Computed values

| crystal | symmetry | system | method | calculated band-gap energy [eV] | observed |
|---|---|---|---|---|---|
| Sn5Pb4Si | R3m | - | AM05 | 0.00 | - |
| BiVN2F2 | Cmmm | +6.75% shear strain between [001] and [100] | HSE | 0.00 | - |
| Cd4Te3S | Cm | - | DFT-LDA | 0.27 | - |
| GaAlAsSb | P3m1 | +1% biaxial strain in the (0001) plane | HSE06@PBE | 0.78 | - |
| HfTi2Fe | P4/mmm | - | r²SCAN | 0.00 | - |
| GeHf2O6 | C222 | - | GW (G0W0 from PBEsol) | 6.45 | - |
| In2SeS | - | nanosheet | GGA-PBEsol | 1.75 | - |
| GeSi2O6 | C222 | - | HSE06@PBE | 6.41 | - |
| FeB-type titanium monosilicide | Pnma | +3% uniaxial strain along [001] | rev-vdW-DF2 | 0.00 | unstrained TiSi (Pnma): band gap 0 eV (metallic, no gap) |
| Ge2TiSnO6 | P4mm | - | B3LYP | 2.66 | - |
| gallium phosphide | R-3m | - | HSE06@PBE | 1.43 | GaP (sphalerite, F-43m): band gap 2.35 eV (298 K) |
| wurtzite ZnSe | P63mc | at 2 GPa | DFT-LDA | 1.56 | ZnSe (wurtzite, P63mc) at ambient pressure: band gap 2.8 eV (0 K, direct) |